Computed values

formula & space group & system & theory & remark & result \\
\hline
Co2Ga3Mn & P4/mmm & -3.6% (110) biaxial strain, out-of-plane dimension fixed & PET-OMat-S (machine-learned potential) & - & lowest optical phonon at the zone centre (negative if imaginary) 112.4 cm⁻¹ \\
Au2Al3 & P-3m1 & - & hybrid DFT (HSE06) & - & calculated band gap 0.00 eV \\
AlCu4Hf & F-43m & - & HISS+SOC & - & lowest optical phonon at the zone centre (negative if imaginary) 89.91 cm⁻¹ \\
Mg5Zn & P-6m2 & - & DFT (PBEsol) & - & formation energy 0.01 eV per atom \\
F6TlV & R-3m & - & rVV10 & - & formation energy -2.68 eV per atom \\
CdHg4Mg2S7 & R3m & (0001) plane strained biaxially by +1.5% & DFT (r2SCAN) & - & calculated smallest direct gap 0.509 eV \\
GeTi & Pnma & fixed TiSi cell & hybrid DFT (HSE06) & - & calculated band gap 0.00 eV \\
AlSi2Y2 & Immm & +1% (001) biaxial strain, out-of-plane dimension fixed & DFT (LDA) & - & density of states within about 0.2 eV of the Fermi level 0.506 states/eV per atom; energy relative to the unstrained cell 2.658 meV/atom; mean in-plane stress, positive in tension 2.168 GPa \\
BiMnRu2 & Fm-3m & fixed MnRu2Sb cell & SevenNet-0 (machine-learned potential) & without LO-TO splitting & highest zone-center phonon 200 cm⁻¹ \\
NbS & P-6m2 & - & vdW-DF-cx & - & density of states within about 0.2 eV of the Fermi level 0.607 states/eV per atom; mean Fermi velocity 5.685 10⁵ m/s \\
SrCaRhGa & R3m & - & hybrid DFT (HSE06) & doubtful: it includes the strain energy of another functional's geometry & formation energy -0.54 eV per atom \\
ZrRhPdCu & Pmmm & - & PET-OMat-S (machine-learned potential) & - & shear modulus (Hill average) 76.43 GPa; Young's modulus (Hill average) 199.3 GPa; Poisson's ratio (Hill average) 0.304; longitudinal speed of sound in a polycrystal 5.252 km/s; transverse speed of sound in a polycrystal 2.787 km/s; elastic Debye temperature 373.0 K \\